Relaxed structures from a DFT study of these cases:
- C on Si's site with added H near the interface of Si3N4 on Si(001)
- C on Si's site near the interface of Si3N4 on Si(001)

They can include metastable forms and reference structures, such as a clean host or a free molecule. Learned potentials proposed many of the starting structures, and made any amorphous part.

A periodic cell (CH19N72Si162, charge +1), relaxed in r2SCAN:
254
Lattice="11.5491 0 0 0 11.5491 0 0.5542 0.4135 28.1478" pbc="T T T"
N 6.863 3.531 0.033
Si 6.566 8.946 0.041
N 11.407 5.026 0.091
N 6.56 10.635 0.124
H 0.106 5.993 0.262
N 4.038 3.942 0.467
N 4.158 0.214 0.575
Si 9.718 0.455 0.798
Si 9.926 4.556 0.976
Si 9.721 8.466 0.969
Si 2.48 3.462 1.145
Si 5.641 3.802 1.217
Si 2.548 11.517 1.239
Si 2.813 7.723 1.338
Si 5.648 11.41 1.414
Si 5.212 7.833 1.549
Si 9.966 2.368 2.217
Si 2.122 5.665 2.357
Si 9.769 6.387 2.379
Si 5.885 5.81 2.52
Si 9.631 10.201 2.489
Si 5.989 1.917 2.578
Si 2.158 9.636 2.587
Si 2.264 1.806 2.706
Si 5.717 9.674 2.938
Si 8.033 2.163 3.726
Si 0.176 6.057 3.718
Si 0.196 2.147 3.793
Si 7.876 6.054 3.786
Si 0.091 9.877 3.784
Si 3.964 5.775 3.9
Si 7.826 9.843 3.964
Si 4.142 1.931 4.057
Si 3.838 9.733 4.228
Si 0.172 4.106 5.121
Si 7.925 4.077 5.125
Si 0.155 0.225 5.203
Si 7.886 0.272 5.228
Si 0.148 7.923 5.173
Si 4.04 3.926 5.307
Si 3.943 7.701 5.336
Si 7.855 7.887 5.268
Si 3.997 0.124 5.497
Si 9.818 4.055 6.535
Si 9.795 0.184 6.61
Si 2.055 4.028 6.569
Si 6.013 4.029 6.566
Si 2.01 7.849 6.632
Si 5.927 7.841 6.619
Si 9.798 7.861 6.615
Si 2.004 0.206 6.694
Si 6.004 0.19 6.687
Si 9.792 2.147 7.936
Si 5.965 2.147 7.988
Si 2.031 2.154 7.996
Si 2.041 5.925 7.968
Si 5.961 5.925 7.969
Si 9.793 5.922 7.987
Si 2.055 9.777 7.988
Si 5.964 9.767 7.985
Si 9.786 9.801 7.996
Si 7.886 2.147 9.338
Si 3.998 2.151 9.306
Si 3.998 5.953 9.285
Si 4.01 9.793 9.312
Si 11.675 2.137 9.356
Si 7.851 5.918 9.363
Si 11.715 5.904 9.371
Si 7.851 9.774 9.384
Si 11.715 9.791 9.382
Si 4.012 0.192 10.621
Si 7.845 0.222 10.673
Si 11.741 0.214 10.7
Si 3.994 4.073 10.685
Si 7.851 7.824 10.74
Si 11.68 7.831 10.721
Si 4.013 7.85 10.678
Si 7.822 4.022 10.781
Si 11.701 4.013 10.78
Si 5.888 0.284 12.017
Si 9.787 11.686 11.986
Si 2.157 0.27 12.05
Si 2.137 3.969 12.126
Si 5.835 4.007 12.139
Si 9.769 4.054 12.115
Si 5.902 7.849 12.093
Si 9.77 7.796 12.11
Si 2.09 7.906 12.052
Si 9.794 2.055 13.298
Si 1.799 5.949 13.344
Si 2.067 9.872 13.346
Si 5.971 9.877 13.279
Si 9.784 9.766 13.357
Si 5.902 5.922 13.523
Si 2.397 2.104 13.595
Si 5.614 2.117 13.557
Si 9.745 5.925 13.586
Si 7.772 2.02 14.543
H 2.919 5.822 14.528
Si 11.793 2.019 14.605
Si 4.049 10.059 14.566
Si 7.855 9.745 14.68
Si 11.695 9.79 14.712
C 4.02 2.124 14.822
Si 7.788 5.854 14.947
Si 11.672 5.934 15.007
Si 4.312 5.879 15.29
Si 7.857 11.72 15.93
Si 4.001 0.496 15.977
Si 4.153 8.257 15.994
Si 11.63 11.727 16.029
Si 7.887 3.74 16.08
Si 11.719 3.787 16.094
Si 7.776 7.886 16.161
Si 11.843 7.999 16.241
Si 4.041 3.48 16.383
H 9.618 9.795 17.118
Si 9.682 0.683 17.294
Si 9.809 3.152 17.282
Si 9.751 8.31 17.315
Si 6.008 11.741 17.343
Si 2 0.262 17.362
Si 2.377 8.679 17.391
Si 5.917 8.556 17.48
Si 6.213 3.166 17.631
Si 1.814 3.279 17.708
N 5.989 10.178 18.148
N 2.156 10.266 18.217
N 6.31 1.533 18.453
N 1.622 1.635 18.465
N 2.785 7.421 18.524
N 5.662 7.4 18.746
N 9.82 3.999 18.86
N 6.652 4.314 18.917
N 1.366 4.509 18.91
H 6.435 6.758 18.892
H 11.6 7.178 18.881
H 6.654 10.181 18.931
N 4.033 5.084 19.4
Si 4.19 6.821 19.399
N 11.16 9.897 19.412
Si 9.946 11.158 19.407
Si 1.37 7.327 19.523
Si 9.846 8.72 19.618
Si 8.236 4.064 19.657
Si 11.352 4.246 19.744
Si 1.278 10.156 19.765
Si 0.796 1.365 20.049
N 8.776 10.079 20.126
N 10.686 0.868 20.235
Si 6.439 1.675 20.218
Si 5.378 4.284 20.169
Si 2.49 4.881 20.247
H 10.064 1.642 20.445
N 1.664 8.733 20.516
N 7.841 2.619 20.601
N 0.527 2.928 20.645
N 5.118 2.688 20.683
N 1.761 6.325 20.796
N 1.62 11.535 20.787
H 4.027 10.259 20.863
N 9.313 7.758 20.975
N 8.406 5.05 21.068
H 6.132 8.637 21.059
N 4.17 7.158 21.17
N 10.968 5.066 21.251
N 6.014 0.553 21.501
Si 2.594 7.721 21.517
N 5.793 5.09 21.642
H 6.538 5.773 21.587
Si 8.366 9.213 21.599
Si 9.612 6.148 21.672
N 6.639 9.216 21.727
N 3.109 4.366 21.795
N 4.007 10.391 21.876
Si 11.266 3.488 22.035
Si 8.315 3.59 21.983
Si 4.901 1.788 22.15
Si 4.302 5.692 22.205
Si 2.672 11.468 22.225
Si 5.718 10.565 22.292
N 3.186 1.57 22.353
N 9.8 2.776 22.366
H 11.604 8.785 22.512
Si 2.521 3.102 22.827
H 11.037 11.561 22.798
N 11.318 7.967 23.039
N 2.42 8.078 23.1
N 0.836 3.036 23.206
N 8.98 9.534 23.227
N 9.303 6.41 23.407
N 8.005 3.805 23.692
N 8.235 0.939 23.85
N 5.454 2.027 23.809
Si 9.83 8.077 23.829
N 2.11 10.835 23.797
N 10.905 11.517 23.808
Si 9.118 2.409 23.891
N 4.233 5.939 23.906
Si 1.116 7.424 23.923
N 6.066 10.817 24
N 1.371 5.781 24.075
H 4.45 7.916 24.232
Si 9.241 11.076 24.177
Si 2.681 9.242 24.309
Si 6.601 0.876 24.441
N 3.096 3.524 24.365
H 0.609 5.27 24.513
Si 8.401 5.321 24.471
Si 2.837 5.197 24.738
N 4.315 8.818 24.681
Si 11.997 2.741 24.832
Si 0.813 11.536 24.77
N 7.053 6.297 24.879
Si 5.506 5.634 25.015
N 10.289 2.509 25.06
Si 4.478 2.79 25.065
N 1.416 8.428 25.317
Si 5.568 9.764 25.285
N 1.305 1.483 25.528
N 10.108 8.391 25.552
N 5.248 4.133 25.788
N 11.955 4.084 25.893
N 8.821 10.833 25.854
N 9.118 4.878 26.006
N 11.905 10.708 26.143
N 6.585 1.001 26.185
Si 10.314 3.719 26.242
N 3.934 1.727 26.312
N 6.992 8.836 26.28
Si 11.676 9.03 26.259
Si 6.778 7.072 26.439
Si 8.83 9.22 26.353
N 2.821 5.334 26.478
N 4.755 10.573 26.517
N 5.201 6.515 26.563
Si 2.314 1.715 26.938
Si 5.043 0.627 26.999
H 4.043 10.03 26.99
Si 8.009 11.934 27.031
Si 4.448 5.06 27.067
Si 1.422 4.574 27.154
H 10.271 3.251 27.625
Si 8.588 5.079 27.677
N 7.796 6.579 27.688
Si 12.005 11.072 27.822
N 9.04 1.325 27.901
N 2.063 3.181 27.936
N 11.609 9.243 28.027
N 2.042 11.883 27.995
H 7.754 2.975 28.126
H 8.392 7.308 28.07
H 2.983 8.318 28.055
N 8.849 8.998 28.064

A periodic cell (CH19N72Si162, charge +1), relaxed in r2SCAN:
254
Lattice="11.5491 0 0 0 11.5491 0 0.5542 0.4135 28.1478" pbc="T T T"
N 6.861 3.52 0.026
N 11.404 5.02 0.083
Si 6.571 8.941 0.051
N 6.56 10.629 0.119
H 0.11 5.982 0.273
N 4.041 3.929 0.458
N 4.16 0.21 0.567
Si 9.718 0.447 0.802
Si 9.928 4.542 0.979
Si 9.729 8.456 0.97
Si 2.483 3.456 1.145
Si 5.643 3.789 1.216
Si 2.551 11.511 1.238
Si 2.815 7.714 1.334
Si 5.648 11.404 1.413
Si 5.213 7.82 1.549
Si 9.968 2.353 2.225
Si 2.125 5.652 2.353
Si 9.771 6.373 2.377
Si 5.886 5.794 2.517
Si 9.635 10.188 2.489
Si 5.992 1.905 2.582
Si 2.162 9.626 2.583
Si 2.267 1.795 2.706
Si 5.721 9.664 2.934
Si 8.036 2.141 3.735
Si 0.18 6.033 3.711
Si 0.199 2.125 3.798
Si 7.877 6.029 3.779
Si 0.095 9.859 3.784
Si 3.966 5.752 3.896
Si 7.831 9.825 3.964
Si 4.144 1.91 4.061
Si 3.842 9.713 4.226
Si 0.175 4.085 5.122
Si 7.928 4.058 5.128
Si 0.158 0.201 5.211
Si 7.894 0.247 5.24
Si 0.153 7.896 5.161
Si 4.043 3.906 5.309
Si 3.945 7.678 5.33
Si 7.857 7.859 5.258
Si 4 0.1 5.502
Si 9.822 4.033 6.536
Si 9.804 0.155 6.628
Si 2.057 4.005 6.571
Si 6.015 4.005 6.569
Si 2.011 7.815 6.624
Si 5.931 7.807 6.609
Si 9.803 7.82 6.595
Si 2.008 0.176 6.701
Si 6.008 0.16 6.696
Si 9.803 2.132 7.944
Si 2.032 2.129 7.997
Si 5.969 2.123 7.991
Si 2.044 5.9 7.974
Si 5.962 5.9 7.974
Si 9.803 5.898 7.99
Si 2.053 9.735 7.983
Si 5.969 9.723 7.981
Si 9.798 9.739 7.985
Si 3.999 2.127 9.306
Si 7.892 2.129 9.34
Si 4 5.923 9.293
Si 4.01 9.726 9.299
Si 11.685 2.131 9.371
Si 7.859 5.892 9.361
Si 11.721 5.878 9.383
Si 7.866 9.708 9.369
Si 11.716 9.716 9.382
Si 7.876 0.165 10.62
Si 11.71 0.16 10.645
Si 4.006 11.684 10.572
Si 3.987 4.045 10.695
Si 4.003 7.806 10.708
Si 7.832 4.01 10.79
Si 11.738 4.008 10.813
Si 7.853 7.777 10.767
Si 11.722 7.776 10.771
Si 5.919 0.176 11.916
Si 2.114 11.712 11.954
Si 9.787 11.66 11.976
Si 5.836 3.996 12.137
Si 9.785 4.046 12.117
Si 2.12 7.776 12.145
Si 5.891 7.77 12.125
Si 9.785 7.758 12.123
Si 2.161 3.998 12.182
Si 9.795 2.041 13.287
Si 2.064 9.817 13.318
Si 5.964 9.828 13.264
Si 2.356 1.987 13.424
Si 5.652 1.995 13.389
Si 9.786 9.743 13.352
Si 5.843 5.866 13.624
Si 9.785 5.899 13.614
Si 2.143 5.887 13.661
C 4.014 1.913 14.513
Si 7.755 1.996 14.507
Si 4.034 10.083 14.539
Si 11.806 1.993 14.575
Si 7.85 9.735 14.666
Si 11.699 9.776 14.705
Si 7.792 5.845 14.944
H 4.019 2.89 15.028
Si 11.746 5.917 15.006
Si 4.005 6.008 15.226
Si 3.993 0.508 15.896
Si 7.855 11.717 15.913
Si 4.099 8.302 15.956
Si 11.62 11.722 16.017
Si 7.829 3.725 16.057
Si 11.719 3.769 16.076
Si 7.755 7.882 16.152
Si 11.818 7.987 16.243
H 9.596 9.805 17.134
Si 1.99 0.299 17.339
Si 9.671 0.675 17.286
Si 9.78 3.134 17.273
Si 9.725 8.317 17.309
Si 5.991 11.785 17.295
Si 3.971 4.315 17.431
Si 5.878 8.597 17.425
Si 2.34 8.725 17.364
Si 6.185 3.234 17.682
Si 1.753 3.32 17.767
N 5.955 10.218 18.106
N 2.147 10.306 18.213
N 6.285 1.569 18.441
N 1.608 1.659 18.477
N 2.759 7.443 18.503
N 5.631 7.455 18.724
N 9.799 3.999 18.862
N 1.275 4.567 18.934
H 11.565 7.206 18.88
H 6.64 10.218 18.871
N 6.689 4.362 18.956
H 6.442 6.898 18.97
N 4.009 5.069 19.236
Si 4.166 6.894 19.364
N 11.151 9.905 19.413
Si 9.936 11.164 19.4
Si 1.341 7.363 19.503
Si 9.836 8.723 19.613
Si 8.247 4.075 19.685
Si 1.267 10.185 19.749
Si 11.295 4.257 19.765
Si 0.782 1.376 20.05
N 8.77 10.084 20.13
N 10.675 0.877 20.232
Si 6.435 1.677 20.203
Si 5.408 4.284 20.167
Si 2.393 4.909 20.254
H 10.048 1.649 20.437
N 1.662 8.761 20.497
N 7.835 2.621 20.611
N 0.517 2.943 20.649
N 5.117 2.704 20.678
N 1.723 6.363 20.79
H 4.035 10.307 20.838
N 1.608 11.55 20.79
N 9.305 7.76 20.98
H 6.166 8.718 20.97
N 8.4 5.049 21.101
N 4.13 7.132 21.123
N 10.952 5.071 21.275
N 6.005 0.558 21.486
H 6.521 5.806 21.548
Si 2.57 7.75 21.501
N 5.761 5.138 21.599
Si 8.369 9.22 21.603
N 3.109 4.386 21.744
Si 9.603 6.159 21.694
N 6.638 9.219 21.721
N 4.004 10.397 21.856
Si 11.259 3.489 22.046
Si 8.319 3.58 21.999
Si 4.904 1.788 22.145
Si 4.279 5.711 22.196
Si 2.667 11.474 22.215
N 3.189 1.58 22.333
Si 5.715 10.568 22.286
N 9.801 2.764 22.375
H 11.598 8.797 22.519
Si 2.523 3.107 22.803
H 11.037 11.562 22.795
N 11.319 7.97 23.036
N 2.428 8.085 23.089
N 0.844 3.045 23.202
N 8.979 9.532 23.232
N 9.307 6.413 23.424
N 8.005 3.799 23.704
N 5.458 2.024 23.799
Si 9.834 8.079 23.837
N 2.116 10.839 23.789
N 10.909 11.514 23.806
N 8.238 0.935 23.851
Si 9.121 2.402 23.903
N 4.235 5.945 23.892
Si 1.122 7.43 23.916
N 6.068 10.815 23.991
N 1.38 5.785 24.06
H 4.456 7.918 24.221
Si 9.245 11.073 24.181
N 3.114 3.534 24.33
Si 2.688 9.249 24.306
Si 6.605 0.872 24.44
H 0.618 5.274 24.5
Si 8.405 5.318 24.483
Si 2.84 5.199 24.734
N 4.321 8.82 24.668
Si 12.005 2.743 24.83
Si 0.818 11.537 24.768
N 7.055 6.294 24.877
Si 5.508 5.638 25.01
N 10.299 2.507 25.061
Si 4.481 2.788 25.054
N 1.424 8.431 25.308
Si 5.575 9.761 25.282
N 1.316 1.485 25.518
N 10.115 8.393 25.553
N 5.247 4.135 25.775
N 11.964 4.089 25.883
N 8.823 10.829 25.854
N 9.123 4.87 26.011
N 11.913 10.708 26.14
N 6.587 0.999 26.181
Si 10.325 3.717 26.246
N 3.937 1.729 26.302
N 6.995 8.833 26.275
Si 11.683 9.031 26.259
Si 6.779 7.07 26.439
Si 8.833 9.217 26.357
N 2.825 5.327 26.47
N 4.751 10.575 26.503
N 5.2 6.514 26.555
Si 2.319 1.712 26.937
Si 5.044 0.626 26.995
H 4.054 10.027 26.99
Si 8.011 11.93 27.032
Si 4.452 5.054 27.064
Si 1.425 4.571 27.152
H 10.296 3.241 27.626
Si 8.588 5.069 27.683
N 7.799 6.572 27.682
Si 12.008 11.071 27.823
N 9.045 1.322 27.897
N 2.065 3.177 27.929
H 2.988 8.308 28.05
N 11.614 9.24 28.022
N 2.047 11.879 27.989
H 7.758 2.966 28.124
H 8.389 7.3 28.076
N 8.853 8.991 28.064

A periodic cell (CH19N72Si162, net moment 1 μB), relaxed in r2SCAN:
254
Lattice="11.5491 0 0 0 11.5491 0 0.5542 0.4135 28.1478" pbc="T T T"
N 6.863 3.529 0.029
Si 6.564 8.945 0.042
N 11.404 5.025 0.091
N 6.558 10.633 0.121
H 0.112 5.989 0.271
N 4.039 3.935 0.464
N 4.16 0.214 0.574
Si 9.717 0.452 0.797
Si 9.924 4.558 0.979
Si 9.72 8.462 0.97
Si 2.482 3.459 1.146
Si 5.643 3.799 1.215
Si 2.551 11.514 1.242
Si 2.821 7.724 1.336
Si 5.651 11.411 1.413
Si 5.217 7.832 1.552
Si 9.971 2.367 2.215
Si 2.13 5.664 2.354
Si 9.774 6.387 2.381
Si 5.891 5.807 2.518
Si 9.637 10.199 2.486
Si 5.996 1.917 2.577
Si 2.168 9.634 2.588
Si 2.272 1.805 2.706
Si 5.727 9.676 2.937
Si 8.041 2.163 3.725
Si 0.186 6.056 3.712
Si 0.204 2.15 3.788
Si 7.882 6.052 3.784
Si 0.101 9.878 3.78
Si 3.973 5.773 3.898
Si 7.836 9.844 3.964
Si 4.151 1.931 4.057
Si 3.85 9.733 4.229
Si 0.187 4.107 5.118
Si 7.938 4.077 5.124
Si 0.17 0.228 5.195
Si 7.902 0.273 5.228
Si 0.165 7.922 5.164
Si 4.054 3.926 5.307
Si 3.959 7.7 5.334
Si 7.87 7.885 5.264
Si 4.013 0.124 5.497
Si 9.835 4.058 6.531
Si 9.817 0.19 6.604
Si 2.07 4.03 6.568
Si 6.028 4.03 6.567
Si 2.025 7.846 6.627
Si 5.944 7.839 6.615
Si 9.819 7.856 6.602
Si 2.018 0.208 6.688
Si 6.022 0.191 6.686
Si 9.82 2.153 7.934
Si 5.985 2.148 7.988
Si 2.048 2.155 7.992
Si 2.061 5.927 7.97
Si 5.98 5.927 7.97
Si 9.821 5.925 7.982
Si 2.074 9.777 7.976
Si 5.987 9.766 7.98
Si 9.82 9.798 7.973
Si 4.016 2.155 9.302
Si 7.915 2.151 9.331
Si 4.019 5.957 9.288
Si 4.027 9.785 9.297
Si 11.7 2.154 9.362
Si 0.188 5.908 9.376
Si 7.88 5.923 9.353
Si 0.188 9.779 9.372
Si 7.895 9.77 9.355
Si 4.031 0.184 10.599
Si 7.887 0.21 10.646
Si 0.211 0.209 10.674
Si 4.011 4.072 10.684
Si 7.896 7.836 10.723
Si 11.729 7.833 10.73
Si 4.028 7.858 10.68
Si 7.861 4.029 10.772
Si 11.754 4.026 10.799
Si 2.165 0.257 12.019
Si 5.929 0.256 11.968
Si 9.818 11.686 11.978
Si 5.872 4.031 12.111
Si 9.808 4.063 12.113
Si 9.81 7.79 12.103
Si 2.118 7.859 12.08
Si 5.947 7.86 12.058
Si 2.175 4.031 12.16
Si 9.834 2.059 13.293
Si 9.802 9.763 13.348
Si 2.088 9.864 13.317
Si 5.976 9.878 13.271
Si 2.421 2.096 13.533
Si 5.671 2.089 13.473
Si 2.123 5.968 13.535
Si 5.912 5.96 13.491
Si 9.812 5.926 13.596
Si 7.809 2.013 14.527
Si 11.835 2.022 14.6
Si 4.046 10.086 14.566
C 4.05 2.066 14.69
Si 7.867 9.749 14.669
Si 11.716 9.783 14.697
Si 7.816 5.859 14.911
Si 4.025 5.995 14.943
H 5.781 3.918 15.027
Si 11.785 5.942 14.979
Si 4.526 3.643 15.832
Si 3.99 0.53 15.941
Si 4.098 8.242 15.933
Si 7.869 11.723 15.928
Si 11.634 11.722 16.011
Si 7.959 3.742 16.063
Si 11.77 3.804 16.08
Si 7.766 7.88 16.138
Si 11.841 7.992 16.238
H 9.614 9.794 17.13
Si 9.698 0.685 17.295
Si 9.858 3.153 17.284
Si 9.739 8.305 17.298
Si 5.989 11.747 17.308
Si 1.979 0.264 17.365
Si 5.87 8.537 17.422
Si 2.362 8.684 17.379
Si 6.272 3.16 17.612
Si 1.737 3.236 17.803
N 5.944 10.168 18.091
N 2.146 10.27 18.224
N 6.3 1.529 18.446
N 1.525 1.591 18.509
N 2.767 7.424 18.523
N 5.639 7.403 18.722
H 6.41 6.753 18.846
N 9.805 3.996 18.873
N 6.641 4.309 18.92
H 11.581 7.185 18.896
H 6.605 10.157 18.876
N 1.307 4.506 18.963
N 4.006 5.082 19.409
Si 4.174 6.817 19.382
N 11.146 9.888 19.421
Si 9.925 11.144 19.409
Si 1.358 7.333 19.525
Si 9.834 8.703 19.604
Si 8.22 4.06 19.663
Si 11.313 4.235 19.782
Si 1.265 10.153 19.764
Si 0.73 1.331 20.096
N 8.751 10.055 20.107
Si 6.419 1.669 20.208
Si 5.353 4.275 20.155
N 10.629 0.823 20.313
Si 2.465 4.89 20.255
H 10.006 1.595 20.53
N 1.658 8.736 20.522
N 7.819 2.615 20.611
N 5.095 2.678 20.676
N 0.473 2.899 20.672
N 1.745 6.335 20.806
N 1.59 11.518 20.817
H 4.005 10.243 20.87
N 9.304 7.749 20.977
H 6.124 8.642 21.045
N 8.39 5.043 21.078
N 4.162 7.154 21.166
N 10.95 5.059 21.288
N 5.998 0.548 21.499
Si 2.589 7.723 21.515
N 5.775 5.071 21.638
H 6.517 5.757 21.578
Si 8.354 9.205 21.588
Si 9.595 6.143 21.681
N 6.627 9.209 21.728
N 3.083 4.362 21.801
N 3.993 10.384 21.882
Si 8.289 3.586 21.992
Si 4.885 1.782 22.145
Si 11.24 3.478 22.06
Si 4.288 5.686 22.197
Si 2.656 11.459 22.232
Si 5.706 10.56 22.289
N 3.171 1.563 22.361
N 9.772 2.771 22.384
H 11.595 8.764 22.487
Si 2.503 3.095 22.83
H 11.028 11.559 22.801
N 11.31 7.965 23.042
N 2.414 8.074 23.103
N 0.819 3.027 23.222
N 8.97 9.533 23.221
N 9.287 6.413 23.414
N 7.983 3.806 23.706
N 5.442 2.022 23.806
Si 9.821 8.079 23.825
N 2.105 10.829 23.81
N 10.897 11.515 23.811
N 8.222 0.935 23.855
Si 9.096 2.41 23.906
N 4.224 5.933 23.903
Si 1.109 7.42 23.921
N 6.055 10.811 23.999
N 1.361 5.777 24.081
H 4.443 7.913 24.232
Si 9.232 11.073 24.173
Si 2.673 9.236 24.314
Si 6.588 0.87 24.439
N 3.085 3.518 24.366
H 0.599 5.265 24.518
Si 8.389 5.323 24.476
Si 2.829 5.191 24.737
N 4.306 8.81 24.689
Si 11.981 2.732 24.845
Si 0.805 11.53 24.775
N 7.041 6.298 24.883
Si 5.495 5.632 25.012
N 10.272 2.506 25.073
Si 4.469 2.785 25.062
N 1.409 8.419 25.32
Si 5.56 9.76 25.285
N 1.294 1.476 25.538
N 10.101 8.389 25.55
N 5.24 4.13 25.786
N 11.945 4.076 25.903
N 8.814 10.828 25.851
N 9.113 4.884 26.009
N 11.898 10.701 26.147
N 6.579 0.998 26.184
Si 10.303 3.72 26.249
N 3.928 1.723 26.312
N 6.985 8.833 26.282
Si 11.67 9.024 26.26
Si 6.766 7.07 26.442
Si 8.824 9.217 26.353
N 2.814 5.327 26.478
N 4.749 10.57 26.518
N 5.19 6.511 26.564
Si 2.31 1.71 26.942
Si 5.039 0.624 26.999
H 4.037 10.03 26.992
Si 8.006 11.93 27.027
Si 4.442 5.054 27.066
Si 1.418 4.569 27.157
H 10.25 3.255 27.632
Si 8.585 5.082 27.68
N 7.787 6.579 27.689
Si 12.003 11.065 27.825
N 9.04 1.319 27.897
N 2.06 3.177 27.939
N 11.608 9.236 28.028
N 2.042 11.876 27.998
H 7.755 2.974 28.123
H 8.38 7.309 28.074
H 2.993 8.323 28.053
N 8.847 8.995 28.064
